First-principles data

Formula  Case  Method  Remark  in-plane surface stress τ in the direction of the 5.11 Å cell vector (positive in tension) [N/m]  Surface stress in the in-plane direction orthogonal to the 5.11 Å edge of the surface cell (positive values tensile) [N/m]  Magnitude of the surface shear stress along the 5.11 Å cell edge [N/m]
a free-standing (001) film of 6 cation layers cut from monoclinic (P21/c) Hf0.5Zr0.5O2  Hf and Zr in alternate planes, with 1 H2O taken up on each face per 27 Å² cell  r2SCAN+rVV10  not checked against measurements  0.32  1.49  0.66